At the transition-state theory on optB88-vdW//r²SCAN+rVV10 level, the reaction HfCp(NMe2)3 → C11H22HfN3* + H* (by C-H scission; HfCp(NMe2)3 = (cyclopentadienyl)tris(dimethylamido)hafnium) at a full inhibitor layer of pyrrole (bound by pyrrole → C4H4N* + ½ H2; 4.7 per nm²), less one molecule per cell, on bare tungsten(110) (1.48 nm² supercell, gas pressure 10 Pa) (remark: not checked against measurements; with estimated vibrations) shows a log10(k/s⁻¹) from the adsorbed state at 250 °C of 0.6.
According to transition-state theory on optB88-vdW//r²SCAN+rVV10, the reaction Hacac → acac* + H* (by O-H scission; Hacac = acetylacetone (enol)) on OH-terminated amorphous Al<sub>2</sub>O<sub>3</sub> (7.2 OH nm⁻²) (1.11 nm² supercell, gas pressure 10 Pa) (remark: r2SCAN+rVV10 missed its lab check on sticking probabilities; a lower path may exist; one patch of a glass that a learned potential made; the slab has a lower form; with estimated vibrations) has a log10(k/s⁻¹) from the adsorbed state at 250 °C of 3.8.
At the transition-state theory on ωB97M-V//r²SCAN+rVV10 level, the reaction O-[C5H13O2Si]* + HfCp2Me2 → O-Hf(C5H5)2Me* + [C5H13O2Si]Me* (HfCp2Me2 = bis(cyclopentadienyl)dimethylhafnium) at a full inhibitor layer of trimethoxy(propyl)silane (bound by Si(nPr)(OMe)3 + H* → SiC5H13O2* + CH4O; 2.5 per nm²), less one molecule per cell, on OH-terminated amorphous HfO<sub>2</sub> (6.7 OH nm⁻²) (1.19 nm² supercell, gas pressure 10 Pa) (remark: not checked against measurements; an unconfirmed saddle; one patch of a glass that a learned potential made; with estimated vibrations) shows a log10(k/s⁻¹) from the adsorbed state at 250 °C of -9.0.
At the transition-state theory on rev-vdW-DF2//r²SCAN+rVV10 level, the reaction Ru(tmm)(CO)3 → Ru(tmm)(CO)2* + CO (Ru(tmm)(CO)3 = tricarbonyl(trimethylenemethane)ruthenium) at a full inhibitor layer of 1,2,4-triazole (bound by triazole + OH* → C2H2N3* + H2O; 3.4 per nm²), less one molecule per cell, on OH-terminated amorphous SiO<sub>2</sub> (4.1 OH nm⁻²) (1.45 nm² supercell, gas pressure 10 Pa) (remark: not checked against measurements; one patch of a glass that a learned potential made; the slab has a lower form; with estimated vibrations) shows a log10(k/s⁻¹) from the adsorbed state at 250 °C of -6.9.
According to transition-state theory on rev-vdW-DF2//r²SCAN+rVV10, the reaction Si-H* + MoO2Cl2 → Si-Cl* + MoHO2Cl on 4H-SiC(0001) slab with every top-layer silicon atom terminated by one hydrogen atom (0.98 nm² supercell, gas pressure 10 Pa) (remark: this method missed its lab check on sticking probabilities; on the hexagonally stacked one of this polytype's two terraces; with estimated vibrations) has a log10(k/s⁻¹) from the adsorbed state at 250 °C of -3.3.
At the transition-state theory on optB88-vdW//r²SCAN+rVV10 level, the reaction [C2F3O2]* + MoO2Cl2 → Cl* + [C2F3O2]MoO2Cl at a full inhibitor layer of CF3COOH (bound by CF3COOH + NH2* → C2O2F3* + NH3; 3.4 per nm²) on a-Si<sub>3</sub>N<sub>4</sub> with 4.3 NH<sub>2</sub>/nm² and 4.3 NH/nm² (1.16 nm² supercell, gas pressure 10 Pa) (remark: not checked against measurements; its edge-sharing tetrahedra may be unusually reactive; one patch of a glass that a learned potential made; the slab has a lower form; with estimated vibrations) shows a log10(k/s⁻¹) from the adsorbed state at 400 °C of -2.7.
At the transition-state theory on rev-vdW-DF2//r²SCAN+rVV10 level, the reaction MeSH → CH3S* + H* (by C-H scission; MeSH = methanethiol) on bare molybdenum(110) (1.12 nm² supercell, gas pressure 10 Pa) (remark: this method missed its lab check on sticking probabilities; with estimated vibrations) shows a log10(k/s⁻¹) from the adsorbed state at 250 °C of 7.4.
At the transition-state theory on HSE06-D3(BJ)//r²SCAN+rVV10 level, the reaction O-H* + butanal → O-(butanal·H)* on hydroxylated monoclinic ZrO<sub>2</sub>(-111) facet bearing 4.5 bridging OH groups per square nanometer (1.33 nm² supercell, gas pressure 10 Pa) (remark: r2SCAN+rVV10 missed its lab check on sticking probabilities; includes a rearrangement of the surface) shows a log10(k/s⁻¹) from the adsorbed state at 250 °C of 7.1.